Computed values

## AuCuInSn (P3m1)
revPBE+D3(BJ) results
density of states N(E) averaged over approximately EF ± 0.4 eV: 0.337 states/eV per atom

## 4H-Ag (P63/mmc), (0001) surface, 16.3 Å film
MS2 results
work function φ: 4.61 eV
experiment: Ag (fcc, Fm-3m): work function 4.3 eV

## NaSi2 (P4132, no. 213)
rSCAN results
remark: doubtful: it includes the strain energy of another functional's geometry
formation energy from the elements: 0.10 eV atom⁻¹

## ScSnGeSbSeS4 (P3m1, no. 156)
LDA results
remark: doubtful: it includes the strain energy of another functional's geometry
energy of mixing ΔE_mix (reference states: ScSnGeSbSe5 and ScSnGeSbS5, both in space group P3m1): 26.88 meV per atom

## Ga6AsP2Sb3 (P31m, no. 157)
HSE06 results
calculated band gap: 0.00 eV

## YScAl2O6 (R32, no. 155)
SevenNet-l3i5 (machine-learned potential) results
formation energy from the elements: -3.21 eV atom⁻¹

## ordered Hf0.5Zr0.5Se2 (R-3m, no. 166)
rev-vdW-DF2 results
remark: doubtful: it includes the strain energy of another functional's geometry
formation energy from the elements: -1.05 eV atom⁻¹

## In2GaSe2S (Cm, no. 8), isolated sheet, 2-layer slab
PBE+D3(BJ) results
remark: doubtful
valence band maximum below the vacuum level: 5.59 eV

## MnFeCo2 (Immm, no. 71)
PBE results
atomic volume: 11.6 Å^3/atom

## SnPt3S4Se4 (P2/m, no. 10), neutral S on the Pt site (S_Pt) (site 3 of 3), relative to the pure elements, supercell of 24 atoms
rVV10 results
defect formation enthalpy ΔHf: 2.41 eV

## HfCoNiSi2 (I-4m2), Ga substituting for Co, 1 in 5
PBEsol results
a-axis length: 3.695 Å
c: 9.753 Å
average nearest-neighbor distance at the 4-coordinate dopant site: 2.399 Å
change in cell volume per atom: 1.778 %

## Sn3Si (P3m1), (11-20) surface, 6.6 Å film, hydrogen-capped
PET-OMAD-S (machine-learned potential) results
γ (relative to bulk and molecular H2): 0.354 J/m²

## ordered W0.5Mo0.5O3 (Pm, no. 6), isolated sheet, 2-layer slab
LAK results
calculated band gap: 0.88 eV

## ordered Ge0.75Sn0.125Si0.125 (Pm, no. 6)
GFN1-xTB (tight binding) results
atomic volume: 24.8 Å^3/atom

## bismuth telluroiodide (BiTeI) (P63mc, no. 186)
r²SCAN+D3(BJ) results
hole eff. mass (directional harmonic avg.): 0.787 m_e

## Pt3Cd (Pm-3m, no. 221), neutral interstitial C (C_i), simulation box of 32 atoms
r2SCAN results
maximum host-atom displacement Δr_max: 0.071 Å